compound	symmetry	functional	density of states within about 0.4 eV of the Fermi level [states/eV per atom]
Ti<sub>3</sub>Zn<sub>3</sub>N	#227	DFT (PBEsol)	0.710